crystal & symmetry & case & theory & remark & result \\
\hline
hydroxylated monoclinic (-111) HfO2 with surface densities of 2.3 × 10¹⁴ cm⁻² terminal OH, 2.3 × 10¹⁴ cm⁻² bridging OH and 2.3 × 10¹⁴ cm⁻² H2O & - & F atom (bonded to 2 Hf of the surface; accepting an H bond from O) of reacted hexafluorobutadiene (split into F (on Hf) and C4F5 (on O)), adsorbate coverage of 0.76 per nm² & HSE06 ΔSCF on r²SCAN+rVV10 geometries & not checked against measurements; other products may be lower & core-level F 1s binding-energy shift (relative to F bonded to C in gaseous C4F6, F-C 1.31 Å) -5.22 eV \\
the reaction CH3CH(CH3)OH* → CH3C(CH3)OH* + H* on Ir(111) precovered with 1.9 (EtCp) per nm² & - & 1.61 nm² cell & rev-vdW-DF2 & this method missed its lab check on clean surfaces' barriers; any barrier to entering the layer is left out & energy of the transition state relative to the gas-phase reactant 0.10 eV \\
reaction Al(CH3CH(CH2)CH3)2(MeCp)* → Al(CH3CH(CH2)CH3)(MeCp)* + CH3CH(CH2)CH3* on Al-terminated D023-ZrAl3(110) & - & - & optB88-vdW//rev-vdW-DF2 & this method puts whole depositions too far uphill & reaction energy (each species adsorbed separately) -0.52 eV \\
RuSi & #221 & vacancy-mediated Ir diffusion, on the Ru sublattice, in a pair with one Ru vacancy & r²SCAN & - & Bader charge of Ir (at the transition state) -1.54 e; magnetic moment of Ir (at the transition state) 0 μB; relaxation volume (at the transition state) 3.7 Å³; shortest Ir-Si distance (at the transition state) 2.50 Å; shortest Ir-Ru distance (at the transition state) 2.87 Å \\
SiO2/GaN(1-100) stack & - & Ga atom (bonded to 3 N at 1.93 to 1.96 Å; 1.9 Å from the defect's centre; 4.4 Å into the GaN from the interface) (the lower in binding energy of 2 such) at an N vacancy (charge +1; 3.4 Å into the GaN from the interface) in a stack & HSE & one small model of the interface & intrinsic-atomic-orbital (IAO) charge of Ga (ground state) 0.65 e \\
reaction SiH3Cl* → SiH2Cl* + H* on Si-terminated CoSi2(111) precovered with 3.6 CO per nm² & - & surface cell area 1.12 nm² & rev-vdW-DF2 & not checked against measurements & reaction energy (each species adsorbed separately) -0.43 eV \\
hexagonal La2O3 & - & v(O)-v(O) associate, charge +1, spin 1/2, on the O site with 6 La at a mean 2.73 Å and the O site with 4 La at a mean 2.39 Å, about Cs symmetry, nucleus: La with 6 O at 2.33 to 2.74 Å, 6.94 Å from the atom with the most spin & r²SCAN on HSE06 geometries & hardly checked against measurements for such a metal; the orbital term is left out, and may be large; the isotropic part lacks core polarization & isotropic ¹³⁹La hyperfine coupling a 128 MHz; axial ¹³⁹La hyperfine coupling b (A∥ = a + 2b) 18.1 MHz \\
ZrCl4 adsorbed on α-quartz SiO2(10-10) with 7.6 vicinal silanols per nm² & - & coverage 0.76 per nm², intact & r²SCAN+rVV10 & - & net Bader charge on the adsorbate 0.00 e; vacuum level shift on adsorption 0.53 eV \\